We ran r2SCAN on ScAuSnS2Se in Cmcm and found that its enthalpy of formation is -1.04 eV/atom.
We ran PET-OMAD-S (machine-learned potential) on orthorhombic Ga2 S1 Te2 in Imm2, orthorhombic and found that its enthalpy of formation is -0.39 eV/atom.
We ran PBEsol on Ba3CaRu4O12 in Amm2 and found that its enthalpy of formation is -1.88 eV/atom.
When tetragonal Al3 Nb1 Ni2 in P4/mmm, tetragonal is calculated with PET-OMat-S (machine-learned potential), the enthalpy of formation is -0.56 eV/atom.
When monoclinic Ge1 Se1 Te1 in P21/c, monoclinic is calculated with LDA (remark: doubtful: it includes the strain energy of another functional's geometry), the enthalpy of formation is -0.05 eV/atom.
When Hf5Zr2C7 in I4/mmm is calculated with PBEsol, the enthalpy of formation is -0.98 eV/atom.
We ran revTPSS on monoclinic Ge1 Sb1 Te3 in P21/m, monoclinic (remark: doubtful: it includes the strain energy of another functional's geometry) and found that its enthalpy of formation is -0.09 eV/atom.
We ran r2SCAN on MgHgTe2 in Pmn21 and found that its enthalpy of formation is -0.61 eV/atom.
When monoclinic ordered Sc3Hf0.5Zr0.5O6 in Pm, monoclinic is calculated with rev-vdW-DF2 (remark: doubtful: it includes the strain energy of another functional's geometry), the enthalpy of formation is -3.63 eV/atom.
When Ga3AlAs2Sb2 in Amm2 is calculated with r2SCAN, the enthalpy of formation is -0.33 eV/atom.
We ran MS-PBEl on monoclinic ordered CdI1.25Br0.75 in Pm, monoclinic (remark: doubtful: it includes the strain energy of another functional's geometry) and found that its enthalpy of formation is -0.68 eV/atom.
When a sheet of Sn4PtS3Se7 in Cm (1 layer) is calculated with r²SCAN+rVV10, the enthalpy of formation is -0.41 eV/atom.